Ag8Ga2Sb (C2/m, #12) by DFT (r2SCAN) → Hill shear modulus 22.88 GPa, modulus of elasticity (Hill average) 63.34 GPa, max. Γ phonon freq. (computed cell) 145.4 cm-1, isotropic Poisson ratio (VRH) 0.384, polycrystalline P-wave velocity 3.574 km/s, vt (polycrystal) 1.551 km/s
Hf2TaRh3Zn6 (Cmm2, #35) by PET-MAD-S 1.6 (machine-learned potential) → Hill shear modulus 35.34 GPa, modulus of elasticity (Hill average) 97.06 GPa, max. Γ phonon freq. (computed cell) 203.6 cm-1, formation energy referenced to the P4mm phases of TaRhZn2 and HfRhZn2 21.13 meV/atom, isotropic Poisson ratio (VRH) 0.373, polycrystalline P-wave velocity 3.961 km/s
AgBS2 (R3c, #161) by PET-OMat-S (machine-learned potential) (remark: doubtful: it relaxed to a cell whose proportions differ from the given one's by over 8%) → Hill shear modulus 8.70 GPa, modulus of elasticity (Hill average) 23.67 GPa, C11 55.28 GPa, C12 24.15 GPa, C13 20.73 GPa, C33 28.29 GPa
Pt2ZnGa2 (P-3m1, #164) by PET-MAD-S 1.6 (machine-learned potential) → Hill shear modulus 50.95 GPa, modulus of elasticity (Hill average) 136.9 GPa, C11 199.7 GPa, C12 106.7 GPa, C13 112.7 GPa, C33 260.4 GPa
ordered CdS0.5Te0.5 (I-42d, #122) by DFT (r2SCAN) → Hill shear modulus 15.59 GPa, modulus of elasticity (Hill average) 42.32 GPa, C11 61.30 GPa, C12 43.18 GPa, C13 43.73 GPa, C33 61.44 GPa
La2Ir2AlGa2 (Cm, #8) by PET-OMAD-S (machine-learned potential) → Hill shear modulus 33.16 GPa, modulus of elasticity (Hill average) 89.75 GPa, max. Γ phonon freq. (computed cell) 301.4 cm-1, formation energy referenced to the C2/m phases of La2Ir2Al3 and La2Ir2Ga3 1.015 meV/atom, isotropic Poisson ratio (VRH) 0.353, polycrystalline P-wave velocity 3.875 km/s
FeCo3Pd3 (Imm2, #44) by PET-OMat-S (machine-learned potential) → Hill shear modulus 63.56 GPa, modulus of elasticity (Hill average) 168.1 GPa, isotropic Poisson ratio (VRH) 0.323, polycrystalline P-wave velocity 4.928 km/s, vt (polycrystal) 2.522 km/s, elastic Debye temperature θD 356.8 K
InAl2P2As (Imm2, #44) by DFT-PBEsol → Hill shear modulus 37.86 GPa, modulus of elasticity (Hill average) 97.27 GPa, isotropic Poisson ratio (VRH) 0.285, polycrystalline P-wave velocity 5.818 km/s, vt (polycrystal) 3.192 km/s, elastic Debye temperature θD 373.8 K